We ran r2SCAN+rVV10 on Fm-3m Al(100) on I-42m NiSi3P4(100) and found that its d$_{min}$ (film–substrate) is 2.35 Å and its interface dipole Δ is -0.552 eV. We ran r2SCAN+rVV10 on cubic TiW(110) [bcc (110)]/tetragonal CdZnTe$_{2}$(100) [zincblende (110)], fit 4 and found that its d$_{min}$ (film–substrate) is 2.61 Å and its interface dipole Δ is 0.574 eV. When cubic AuZn(110)/tetragonal InGaSb$_{2}$(100) [zincblende (110)] is calculated with r2SCAN+rVV10, the d$_{min}$ (film–substrate) is 2.71 Å and the interface dipole Δ is 0.635 eV. When tetragonal Nb$_{5}$Se$_{4}$(110)/cubic ZrO$_{2}$(111), fit 3 is calculated with r2SCAN+rVV10, the d$_{min}$ (film–substrate) is 2.21 Å and the interface dipole Δ is 0.116 eV. When fluorite-type NiSi$_{2}$(110)/cubic KMgF$_{3}$(100) is calculated with r2SCAN+rVV10, the d$_{min}$ (film–substrate) is 2.87 Å and the interface dipole Δ is 0.359 eV. We ran r2SCAN+rVV10 on monoclinic MoO$_{2}$(010)/rhombohedral In$_{6}$WO$_{12}$(0001) and found that its d$_{min}$ (film–substrate) is 1.93 Å and its interface dipole Δ is 1.49 eV. We ran r2SCAN+rVV10 on Fm-3m Pb(100) on Pm-3m RbCaF3(100) and found that its d$_{min}$ (film–substrate) is 2.90 Å and its interface dipole Δ is 0.762 eV. When zinc-blende ZnTe(110)/cuprite Cu$_{2}$O(110) is calculated with r2SCAN+rVV10, the d$_{min}$ (film–substrate) is 1.99 Å. When P21/m HfSe3(001) on Fd-3m Si(100), fit 4 is calculated with r2SCAN+rVV10, the d$_{min}$ (film–substrate) is 2.36 Å. We ran r2SCAN+rVV10 on P-3m1 PtSe2(0001) on R-3m NaInSe2(11-20) and found that its d$_{min}$ (film–substrate) is 3.00 Å and its interface dipole Δ is 0.306 eV. When Fm-3m Cu(100) on I-42d ZnGeAs2(100) is calculated with r2SCAN+rVV10, the d$_{min}$ (film–substrate) is 2.37 Å and the interface dipole Δ is 0.471 eV. When tetragonal TiAl$_{3}$(101)/half-Heusler NbFeSb(110), fit 2 is calculated with r2SCAN+rVV10, the d$_{min}$ (film–substrate) is 2.35 Å and the interface dipole Δ is 0.449 eV. We ran r2SCAN+rVV10 on L21 Co$_{2}$FeGa(110)/perovskite PrScO$_{3}$(001), fit 2 and found that its d$_{min}$ (film–substrate) is 1.92 Å and its interface dipole Δ is 1.74 eV. We ran r2SCAN+rVV10 on fcc Cu(110)/monoclinic SrNb$_{2}$O$_{6}$(010) and found that its d$_{min}$ (film–substrate) is 1.94 Å and its interface dipole Δ is 0.912 eV. When cubic SrTiO$_{3}$(100)/cubic Cu$_{3}$NbSe$_{4}$(100) is calculated with r2SCAN+rVV10, the d$_{min}$ (film–substrate) is 1.84 Å. When Fm-3m Au(100) on P21/m Bi2In4S9(100) is calculated with r2SCAN+rVV10, the d$_{min}$ (film–substrate) is 2.39 Å and the interface dipole Δ is -0.451 eV. When hcp Lu(0001)/rhombohedral KNdTe$_{2}$(0001) is calculated with r2SCAN+rVV10, the d$_{min}$ (film–substrate) is 3.07 Å and the interface dipole Δ is 2.86 eV. We ran r2SCAN+rVV10 on P4/mmm FePt(101) on R-3c AlF3(0001) and found that its d$_{min}$ (film–substrate) is 1.98 Å and its interface dipole Δ is -2.49 eV. We ran r2SCAN+rVV10 on anti-ThCr2Si2-type Gd$_{2}$BiO$_{2}$(001)/tetragonal Sr$_{2}$ZnN$_{2}$(001) and found that its d$_{min}$ (film–substrate) is 2.36 Å and its interface dipole Δ is 3.00 eV. When α2-Ti$_{3}$Al(0001)/trigonal Ho$_{2}$O$_{2}$Se(0001) is calculated with r2SCAN+rVV10, the d$_{min}$ (film–substrate) is 1.98 Å and the interface dipole Δ is 1.79 eV. We ran r2SCAN+rVV10 on Fm-3m Co2MnGe(110) on Fm-3m Na2Se(110), fit 2 and found that its d$_{min}$ (film–substrate) is 2.47 Å and its interface dipole Δ is 2.09 eV. We ran r2SCAN+rVV10 on tetragonal FePt(001)/hexagonal GaN(11$\bar{2}$0) and found that its d$_{min}$ (film–substrate) is 1.98 Å and its interface dipole Δ is 0.385 eV. We ran r2SCAN+rVV10 on orthorhombic CsCuO(110)/cubic Si(111) and found that its d$_{min}$ (film–substrate) is 3.70 Å. We ran r2SCAN+rVV10 on P-3m1 TiSe2(0001) on Pnma CuSbS2(001) and found that its d$_{min}$ (film–substrate) is 3.27 Å and its interface dipole Δ is 1.18 eV.